Computed values

formula & case & method & remark & quadrupole coupling C_Q of ⁶⁷Zn [MHz] \\
\hline
amorphous InZnO_x (In/Zn = 1/2) & Zn atom (bonded to 4 O at 1.90 to 2.06 Å), no defects, quench #6 & HSE06 on r²SCAN geometries & such values missed their lab check; a learned potential made the glass & 28.5 \\